Computed values

According to rev-vdW-DF2, one Zn-for-Si substitution 0.4 Å deep in ZrSi2(021) with Si termination (unit-cell axes c < a < b) (remark: this method missed its lab check on pure metals) has a substitution energy (Zn taken from solid Zn, Si returned to solid Si) of 0.41 eV and a segregation energy (from the like site 5.3 Å deep, negative if this site is favored) of -0.33 eV.

According to RPBE on rescaled rev-vdW-DF2 geometries, substitutional Ru at the Si site 5.0 Å below the Ni/Si-terminated NiSi(010) surface (b < a < c setting) (remark: the same calculation in rev-vdW-DF2 missed its lab check on pure metals) has a substitution energy (Ru taken from solid Ru, Si returned to solid Si) of 2.56 eV.